According to BEEF-vdW on rev-vdW-DF2 geometries, an ordered monolayer of the sulfonic acid C18H38O3S (R-SO3H → RSO3* + ½ H2, R = octadecyl) on clean Au(111) (4.58 molecules per nm², 1 per cell) (remark: this kind of calculation missed its lab check; such changes were mostly too negative; without the herringbone reconstruction) has a change in work function on coating of -1.16 eV.
According to rev-vdW-DF2, an ordered monolayer of the carboxylic acid C12H25NO2 (R-COOH → RCOO* + ½ H2, R = 11-aminoundecyl) on bare Rh(111) (4.02 molecules per nm², 1 per cell) (remark: this kind of calculation missed its lab check; such changes were mostly too negative) has a change in work function on coating of -1.27 eV.
According to BEEF-vdW on rev-vdW-DF2 geometries, an ordered monolayer of the sulfonic acid C18H38O3S (R-SO3H → RSO3* + H*, R = octadecyl, H* on a surface anion) on bare α-Al$_{2}$O$_{3}$(1-102) slab (4.11 molecules per nm², 1 per cell) (remark: this kind of calculation missed its lab check; such changes were mostly too negative) has a change in work function on coating (the step in the vacuum level, with no band bending) of -1.06 eV.
At the optB88-vdW on rev-vdW-DF2 geometries level, an ordered monolayer of the alkyne C6H10 (R-C≡CH → RCC* + ½ H2, R = butyl) on clean Pt(111) (3.75 molecules per nm², 1 per cell) (remark: this kind of calculation missed its lab check; such changes were mostly too negative; noisy by about 0.05 eV) shows a change in work function on coating of -2.30 eV.
At the BEEF-vdW on rev-vdW-DF2 geometries level, an ordered monolayer of the alkene C9H10 (Si-H* + R-CH=CH2 → Si-CH2CH2R*, R = benzyl) on (2×1) phase of H on Si(100) with all dimers doubly occupied (one H per dimer atom) (3.38 molecules per nm², 2 per cell) (remark: this kind of calculation missed its lab check; such changes were mostly too negative) shows a change in work function on coating (the step in the vacuum level, with no band bending) of -0.54 eV.
According to r2SCAN+rVV10 on rev-vdW-DF2 geometries, an ordered monolayer of the aminosilane C22H49NSi (O-H* + R-SiMe2(NMe2) → O-SiMe2R* + HNMe2, R = octadecyl) on hydroxylated (-111) surface of monoclinic ZrO$_{2}$, with 4.5 bridging OH per square nanometre (2.25 molecules per nm², 1 per cell) (remark: this kind of calculation missed its lab check; such changes were mostly too negative; includes a rearrangement of the surface) has a change in work function on coating (the step in the vacuum level, with no band bending) of 0.16 eV.
According to r2SCAN+rVV10 on rev-vdW-DF2 geometries, an ordered monolayer of C6H6O (R-OH → RO* + H*, R = phenyl, H* on a surface anion) on bare rutile SnO2(110) (3.11 molecules per nm², 2 per cell) (remark: this kind of calculation missed its lab check; sensitive to the slab's thickness; such changes were mostly too negative) has a change in work function on coating (the step in the vacuum level, with no band bending) of -1.27 eV.
At the r2SCAN+rVV10 on rev-vdW-DF2 geometries level, an ordered monolayer of the aminosilane C12H29NSi (O-H* + R-SiMe2(NMe2) → O-SiMe2R* + HNMe2, R = octyl) on hydroxylated (001) surface of monoclinic HfO$_{2}$, with 7.6 bridging OH per square nanometre (2.53 molecules per nm², 2 per cell) (remark: this kind of calculation missed its lab check; such changes were mostly too negative) shows a change in work function on coating (the step in the vacuum level, with no band bending) of -0.35 eV.
At the r2SCAN+rVV10 on rev-vdW-DF2 geometries level, an ordered monolayer of the thiol C6HF5S (R-SH → RS* + ½ H2, R = pentafluorophenyl) on unfunctionalized TiN(100) (3.74 molecules per nm², 2 per cell) (remark: this kind of calculation missed its lab check; such changes were mostly too negative) shows a change in work function on coating of 2.81 eV.
At the r2SCAN+rVV10 on rev-vdW-DF2 geometries level, an ordered monolayer of the alkyne C6H10 (R-C≡CH → RCC* + ½ H2, R = butyl) on bare Ag(111) (3.97 molecules per nm², 2 per cell) (remark: this kind of calculation missed its lab check; such changes were mostly too negative) shows a change in work function on coating of -1.47 eV.
According to r2SCAN+rVV10 on rev-vdW-DF2 geometries, an ordered monolayer of the thiol C6H6S (R-SH → RS* + H*, R = phenyl, H* on a surface anion) on clean rutile GeO$_{2}$(110) slab (4.2 molecules per nm², 3 per cell) (remark: this kind of calculation missed its lab check; sensitive to the slab's thickness; such changes were mostly too negative; not every molecule is bonded to the surface; protons moved, so the layer isn't quite the equation's product) has a change in work function on coating (the step in the vacuum level, with no band bending) of -1.47 eV.
At the BEEF-vdW on rev-vdW-DF2 geometries level, an ordered monolayer of the thiol C12H26S (R-SH → RS* + ½ H2, R = dodecyl) on clean Ni(111) (3.85 molecules per nm², 1 per cell) (remark: this kind of calculation missed its lab check; such changes were mostly too negative) shows a change in work function on coating of -1.76 eV.
According to optB88-vdW on rev-vdW-DF2 geometries, an ordered monolayer of the alcohol C10H5F17O (R-OH → RO* + H*, R = 1H,1H,2H,2H-perfluorodecyl, H* on a surface anion) on bare AlN(10-10) (3.24 molecules per nm², 1 per cell) (remark: this kind of calculation missed its lab check; such changes were mostly too negative) has a change in work function on coating (the step in the vacuum level, with no band bending) of 1.71 eV.
At the r2SCAN+rVV10 on rev-vdW-DF2 geometries level, an ordered monolayer of the carboxylic acid C7H6O2 (R-COOH → RCOO* + ½ H2, R = phenyl) on clean W(110) (4.04 molecules per nm², 2 per cell) (remark: this kind of calculation missed its lab check; such changes were mostly too negative; a carboxylate has bent over, and binds through its carbon too; a ring has leant over, and binds through its carbons) shows a change in work function on coating of -1.70 eV.
According to optB88-vdW on rev-vdW-DF2 geometries, an ordered monolayer of the amine C10H6F17N (R-NH2 → RNH2*, R = 1H,1H,2H,2H-perfluorodecyl) on clean Al(111) (2.9 molecules per nm², 1 per cell) (remark: this kind of calculation missed its lab check; such changes were mostly too negative; noisy by about 0.05 eV; a thicker slab binds a little more weakly) has a change in work function on coating of -1.19 eV.
According to optB88-vdW on rev-vdW-DF2 geometries, an ordered monolayer of the sulfonic acid C10H5F17O3S (R-SO3H → RSO3* + ½ H2, R = 1H,1H,2H,2H-perfluorodecyl) on bare Cu(100) (2.63 molecules per nm², 1 per cell) (remark: this kind of calculation missed its lab check; such changes were mostly too negative; noisy by about 0.05 eV) has a change in work function on coating of 0.11 eV.